Calculated properties

According to r2SCAN+rVV10, BiTe3Y4 (No. 221) has a B_0 of 67 GPa.
According to r2SCAN+rVV10, GdPdSi3 (No. 10) has an E_form of -0.7 eV per atom.
At the r2SCAN meta-GGA level, Ca3Cu2Ge3 (No. 63) shows an avg. imaginary dielectric constant from band-to-band transitions (800–2500 nm) of 15.5, a spectrally averaged (700–1350 nm) volume-normalised absorption of a small nanosphere in water of 8.0 μm² per μm³ and a spectrally averaged (400–700 nm) volume-normalised absorption of a small nanosphere in water of 14.7 μm² per μm³.
At the Meep, on r2SCAN+U with the gap of HSE06 level, AlO4W (No. 12) (gap: HSE06, wavelength: 295, period: 100, width: 30, height: 150) shows a WGP extinction ratio at 295 nm of 28.4 dB and a wire-grid transmittance T at λ = 295 nm of 54 %.
At the Boltzmann equation in r2SCAN level, Gd4Te7 (No. 115) (remark: without scattering by electrons or spins; metallic, and in good metals electrons carry most of the heat; the lattice part leaves out scattering by electrons, so may be too high) shows a κ_L,max/κ_L,min at 300 K (r2SCAN, BTE) of 1.79, a lowest directional κ_L at 300 K (r2SCAN, phonon BTE) of 1.56 W m⁻¹ K⁻¹ and a mean phonon thermal conductivity at 300 K calculated with the r2SCAN functional of 2.4 W m⁻¹ K⁻¹.
According to AMSET without the carriers' screening of phonons (r2SCAN's bands fitted to HSE06's, with spin-orbit coupling), ZnInGaTe4 (I-4) has a polar optical phonon (POP) fraction of intrinsic hole scattering at 600 K of 91 %, a thermoelectric power factor (PF) anisotropy ratio, best/worst axis, with hole doping optimized for the best axis (AMSET, T = 600 K) of 1.0, a (S²σ)_max for hole doping along the highest-PF axis (AMSET, T = 600 K) of 14.7 μW/(cm K²), a p-type conductivity at p = 10¹⁹ cm⁻³ and 600 K (AMSET) of 47 S/cm and a hole mobility at p = 10¹⁹ cm⁻³ and 600 K (AMSET) of 29 cm² V⁻¹ s⁻¹.
At the r2SCAN meta-GGA level, CHf3N2 (No. 71) shows a cell volume per atom of 12 Å^3/atom.
At the r2SCAN meta-GGA level, In4LiPd3 (No. 229) shows a logarithmic average phonon frequency ω_log of 8.1 meV, a clean-limit London penetration depth (r2SCAN) of 40 nm, a coherence length ξ of the defect-free superconductor calculated with the r2SCAN functional of 1056 nm and an electron–phonon coupling constant times mean square phonon energy in r2SCAN of 74 meV².